NiPdSn2 [P-3m1] by DFT-r2SCAN => mass per unit volume 9.02 g/cm^3, energy relative to the most stable decomposition products 13 meV/atom, atomization energy per atom 4.16 eV atom⁻¹, DOS at E_F 0.46 per eV per atom
Ba2OTe [P4/nmm] by r2SCAN+rVV10 => mass per unit volume 5.48 g/cm^3, energy relative to the most stable decomposition products -47 meV/atom, atomization energy per atom 4.97 eV atom⁻¹
pyrochlore Y2V2O7 by r2SCAN+U => mass per unit volume 5.20 g/cm^3, energy relative to the most stable decomposition products 40 meV/atom
Zn4MnS5 [P3m1] by DFT-r2SCAN => mass per unit volume 3.97 g/cm^3, energy relative to the most stable decomposition products 9 meV/atom, atomization energy per atom 3.39 eV atom⁻¹
Sb4Te3 [R-3m] by r2SCAN+rVV10 => mass per unit volume 6.41 g/cm^3, energy relative to the most stable decomposition products 2 meV/atom, atomization energy per atom 2.76 eV atom⁻¹, DOS at E_F 0.04 per eV per atom
Ru2MnSn [Fm-3m] by DFT-r2SCAN => mass per unit volume 10.44 g/cm^3, energy relative to the most stable decomposition products -96 meV/atom, atomization energy per atom 4.99 eV atom⁻¹, DOS at E_F 0.61 per eV per atom
Mn2Pd3 [Cmcm] by DFT-r2SCAN => mass per unit volume 9.63 g/cm^3, energy relative to the most stable decomposition products 16 meV/atom, atomization energy per atom 4.23 eV atom⁻¹, DOS at E_F 0.30 per eV per atom
SrPdGe3 [I4mm] by r2SCAN+rVV10 => mass per unit volume 6.71 g/cm^3, energy relative to the most stable decomposition products -23 meV/atom, atomization energy per atom 4.30 eV atom⁻¹, DOS at E_F 0.33 per eV per atom
AgAu [R-3m] by DFT-r2SCAN => mass per unit volume 14.56 g/cm^3, energy relative to the most stable decomposition products 20 meV/atom, atomization energy per atom 3.20 eV atom⁻¹, DOS at E_F 0.26 per eV per atom
CaCr4C4 [I4/m] by DFT-r2SCAN => mass per unit volume 5.06 g/cm^3, energy relative to the most stable decomposition products 11 meV/atom, atomization energy per atom 5.24 eV atom⁻¹, DOS at E_F 0.36 per eV per atom
K2SrTa2O7 [I4/mmm] by DFT-r2SCAN => mass per unit volume 6.16 g/cm^3, energy relative to the most stable decomposition products -44 meV/atom, atomization energy per atom 6.28 eV atom⁻¹
V3CP [Cmcm] by DFT-PBEsol => mass per unit volume 5.92 g/cm^3, energy relative to the most stable decomposition products 2 meV/atom, DOS at E_F 0.72 per eV per atom
Ni2Zn3Si [Fd-3m] by DFT-r2SCAN => mass per unit volume 7.64 g/cm^3, energy relative to the most stable decomposition products -22 meV/atom, atomization energy per atom 3.39 eV atom⁻¹, DOS at E_F 0.28 per eV per atom
fresnoite-type Rb2V3O8 by r2SCAN+U => mass per unit volume 3.38 g/cm^3, energy relative to the most stable decomposition products -26 meV/atom
chalcopyrite ZnSiP2 [I-42d] by r2SCAN+rVV10 => mass per unit volume 3.44 g/cm^3, energy relative to the most stable decomposition products -161 meV/atom, atomization energy per atom 3.79 eV atom⁻¹ [measured: density 3.35 g/cm³ (298 K, pycnometry)]
B6As [R-3m] by DFT-r2SCAN => mass per unit volume 3.60 g/cm^3, energy relative to the most stable decomposition products -180 meV/atom, atomization energy per atom 5.93 eV atom⁻¹ [measured: density 3.58 g/cm³ (rhombohedral)]